| formula | case | functional | remark | standard half-cell reduction potential versus SHE [V] |
|---|---|---|---|---|
| aqueous [FeCl2(H2O)4]⁺/[FeCl2(H2O)4] redox couple | - | PBE0-D3(BJ)/SMD//B3LYP-D4 with 12 explicit outer waters | the method's mean absolute error on like measurements is 0.19 V | 0.98 |
| aqueous half-reaction [Pt(OH)3(H2O)3]⁺ + 2 H⁺ + 2 e⁻ ⇌ [Pt(OH)(H2O)3]⁺ + 2 H2O | - | r2SCAN-D4/SMD//B3LYP-D4 with no outer waters | the same calculation in ωB97M-V/SMD missed its lab check; the method's mean absolute error on like measurements is 0.26 V | 0.75 |
| aqueous half-reaction [Au(H2O)4]³⁺ + 2 e⁻ ⇌ [Au(H2O)2]⁺ + 2 H2O | - | ωB97M-V/C-PCM//B3LYP-D4 with no outer waters and a literature proton hydration energy | the same calculation in ωB97M-V/SMD missed its lab check | 3.08 |
| the aqueous half-reaction [V(OH)(H2O)5]²⁺ + H⁺ + e⁻ ⇌ [V(H2O)6]²⁺ | - | ωB97M-V/SMD//B3LYP-D4 with no outer waters | this method missed its lab check; the method's mean absolute error on like measurements is 0.49 V | 0.30 |
| aqueous half-reaction [SnF4(H2O)2] + 2 e⁻ ⇌ [SnF4]²⁻ + 2 H2O | - | r2SCAN-D4/SMD//B3LYP-D4 with 12 explicit outer waters | the method's mean absolute error on like measurements is 0.30 V | -0.17 |
| aqueous half-reaction [Co(H3SiO4)(H2O)5]²⁺ + e⁻ ⇌ [Co(H3SiO4)(H2O)5]⁺ | ligand, in any protonation state: silicate | PBE0-D3(BJ)/SMD//B3LYP-D4 with no outer waters and a literature proton hydration energy | the same calculation in ωB97M-V/SMD missed its lab check; the method's mean absolute error on like measurements is 0.38 V | 2.23 |
| the aqueous half-reaction [Cu(C10H12N2O8)]²⁻ + H2O + e⁻ ⇌ [Cu(C10H12N2O8)(H2O)]³⁻ | ligand, in any protonation state: ethylenediaminetetraacetate | r2SCAN-D4/SMD//B3LYP-D4 with 12 explicit outer waters | the method's mean absolute error on like measurements is 0.30 V | -0.81 |
| aqueous half-reaction [MoOCl(OH)2(H2O)2] + e⁻ ⇌ [MoCl(OH)4(H2O)]⁻ | - | r2SCAN-D4/SMD//B3LYP-D4 with no outer waters and a literature proton hydration energy | the same calculation in ωB97M-V/SMD missed its lab check; the method's mean absolute error on like measurements is 0.26 V | -0.83 |
| aqueous half-reaction [MoOF5]⁻ + e⁻ ⇌ [MoOF5]²⁻ | - | LC-ωPBE-D3(BJ)/SMD//B3LYP-D4 with no outer waters and a literature proton hydration energy | the same calculation in ωB97M-V/SMD missed its lab check; the method's mean absolute error on like measurements is 0.44 V | 0.76 |
| the aqueous half-reaction [PtCl3(OH)(H2O)2] + 2 e⁻ ⇌ [PtCl3(OH)]²⁻ + 2 H2O | - | PBE0-D3(BJ)/SMD//B3LYP-D4 with no outer waters and a literature proton hydration energy | the same calculation in ωB97M-V/SMD missed its lab check; the method's mean absolute error on like measurements is 0.38 V | 0.83 |
| the aqueous half-reaction [Fe(C6H5N3)(H2O)5]³⁺ + e⁻ ⇌ [Fe(C6H5N3)(H2O)5]²⁺ | ligand, in any protonation state: benzotriazole | r2SCAN-D4/SMD//B3LYP-D4 with no outer waters and a literature proton hydration energy | the same calculation in ωB97M-V/SMD missed its lab check; the method's mean absolute error on like measurements is 0.26 V | 1.14 |
| aqueous half-reaction [Co(H2O)6]³⁺ + e⁻ ⇌ [Co(H2O)6]²⁺ | - | ωB97M-V/SMD//B3LYP-D4 with no outer waters and a literature proton hydration energy | this method missed its lab check; the method's mean absolute error on like measurements is 0.49 V | 2.90 |
| aqueous half-reaction [MoOF2(OH)(H2O)2] + H⁺ + e⁻ ⇌ [MoF2(OH)2(H2O)2] | - | r2SCAN-D4/SMD//B3LYP-D4 with 12 explicit outer waters | the method's mean absolute error on like measurements is 0.30 V | -0.57 |
| aqueous half-reaction [Fe(H2O)6]³⁺ + e⁻ ⇌ [Fe(H2O)6]²⁺ | - | r2SCAN-D4/SMD//B3LYP-D4 with 12 explicit outer waters | the method's mean absolute error on like measurements is 0.30 V | 0.36 |
| aqueous half-reaction [Cu(C2H4NO2)2(H2O)] + e⁻ ⇌ [Cu(C2H4NO2)2]⁻ + H2O | ligand, in any protonation state: glycinate | PBE0-D3(BJ)/SMD//B3LYP-D4 with 12 explicit outer waters | the method's mean absolute error on like measurements is 0.19 V | -0.18 |
| aqueous half-reaction [Ir(OH)4(H2O)2] + e⁻ ⇌ [Ir(OH)4(H2O)2]⁻ | - | LC-ωPBE-D3(BJ)/SMD//B3LYP-D4 with no outer waters and a literature proton hydration energy | the same calculation in ωB97M-V/SMD missed its lab check; the method's mean absolute error on like measurements is 0.44 V | -0.13 |
| aqueous half-reaction [MnO4]⁻ + H⁺ + e⁻ ⇌ [MnO3(OH)]⁻ | - | PBE0-D3(BJ)/SMD//B3LYP-D4 with 12 explicit outer waters | the method's mean absolute error on like measurements is 0.19 V; a relaxation didn't converge | 1.54 |
| the aqueous half-reaction [Ce(SO4)2(H2O)5] + H2O + e⁻ ⇌ [Ce(SO4)2(H2O)6]⁻ | ligand, in any protonation state: sulfate | PBE0-D3(BJ)/SMD//B3LYP-D4 with 12 explicit outer waters | the method's mean absolute error on like measurements is 0.19 V | 1.77 |
| aqueous half-reaction [Fe(C5H7O2)(H2O)4]²⁺ + e⁻ ⇌ [Fe(C5H7O2)(H2O)4]⁺ | ligand, in any protonation state: acetylacetonate | PBE0-D3(BJ)/SMD//B3LYP-D4 with 12 explicit outer waters | the method's mean absolute error on like measurements is 0.19 V | 0.62 |
| aqueous half-reaction [CrO2Cl2(OH)]⁻ + H2O + 3 H⁺ + 3 e⁻ ⇌ [CrCl2(OH)2(H2O)2]⁻ | - | ωB97M-V/C-PCM//B3LYP-D4 with no outer waters | the same calculation in ωB97M-V/SMD missed its lab check | 1.54 |
| aqueous half-reaction [RuF(H2O)5]³⁺ + e⁻ ⇌ [RuF(H2O)5]²⁺ | - | r2SCAN-D4/SMD//B3LYP-D4 with 12 explicit outer waters | the method's mean absolute error on like measurements is 0.30 V | 0.74 |
| aqueous half-reaction [CoF4(H2O)2]⁻ + e⁻ ⇌ [CoF4]²⁻ + 2 H2O | - | LC-ωPBE-D3(BJ)/SMD//B3LYP-D4 with no outer waters and a literature proton hydration energy | the same calculation in ωB97M-V/SMD missed its lab check; the method's mean absolute error on like measurements is 0.44 V | 1.45 |
| aqueous half-reaction [RuO2(OH)(H2O)2]⁺ + H2O + 2 H⁺ + 2 e⁻ ⇌ [Ru(OH)3(H2O)3]⁺ | - | PBE0-D3(BJ)/SMD//B3LYP-D4 with 12 explicit outer waters | the method's mean absolute error on like measurements is 0.19 V; a closed shell was kept, though an open one is lower | 1.27 |
| aqueous half-reaction [FeF3(H2O)3] + e⁻ ⇌ [FeF3(H2O)2]⁻ + H2O | - | ωB97M-V/C-PCM//B3LYP-D4 with no outer waters and a literature proton hydration energy | the same calculation in ωB97M-V/SMD missed its lab check | 0.24 |
| aqueous half-reaction [Cu(SO4)2(H2O)4]²⁻ + e⁻ ⇌ [Cu(SO4)2]³⁻ + 4 H2O | ligand, in any protonation state: sulfate | ωB97M-V/C-PCM//B3LYP-D4 with no outer waters and a literature proton hydration energy | the same calculation in ωB97M-V/SMD missed its lab check | -0.03 |
| aqueous half-reaction [MoCl(OH)3(H2O)2] + H⁺ + e⁻ ⇌ [MoCl(OH)2(H2O)3] | - | PBE0-D3(BJ)/SMD//B3LYP-D4 with no outer waters | the same calculation in ωB97M-V/SMD missed its lab check; the method's mean absolute error on like measurements is 0.38 V | -0.38 |
| the aqueous half-reaction [SnF(OH)4(H2O)]⁻ + 2 H⁺ + 2 e⁻ ⇌ [SnF(OH)2]⁻ + 3 H2O | - | r2SCAN-D4/SMD//B3LYP-D4 with no outer waters | the same calculation in ωB97M-V/SMD missed its lab check; the method's mean absolute error on like measurements is 0.26 V | 0.17 |
| aqueous half-reaction [VOF2(HF)2(H2O)]⁺ + e⁻ ⇌ [VF4(H2O)2] | - | ωB97M-V/C-PCM//B3LYP-D4 with no outer waters and a literature proton hydration energy | the same calculation in ωB97M-V/SMD missed its lab check | 3.25 |
| aqueous half-reaction [Te(OH)6] + 2 H⁺ + 2 e⁻ ⇌ [TeO(OH)2(H2O)] + 2 H2O | - | ωB97M-V/C-PCM//B3LYP-D4 with no outer waters | the same calculation in ωB97M-V/SMD missed its lab check | 0.90 |
| 2-electron reduction of [SnF3(H2O)3]⁺ to [SnF3]⁻ and 3 H2O in aqueous solution | - | ωB97M-V/SMD//B3LYP-D4 with no outer waters and a literature proton hydration energy | this method missed its lab check; the method's mean absolute error on like measurements is 0.49 V | 0.58 |
| aqueous half-reaction [Fe(C2H7NO)(H2O)5]³⁺ + e⁻ ⇌ [Fe(C2H7NO)(H2O)4]²⁺ + H2O | ligand, in any protonation state: ethanolamine | ωB97M-V/SMD//B3LYP-D4 with 12 explicit outer waters | the method's mean absolute error on like measurements is 0.19 V | 1.03 |
| aqueous half-reaction [Sn(OH)4(H2O)2] + 2 H⁺ + 2 e⁻ ⇌ [Sn(OH)2(H2O)] + 3 H2O | - | r2SCAN-D4/SMD//B3LYP-D4 with 12 explicit outer waters | the method's mean absolute error on like measurements is 0.30 V | 0.00 |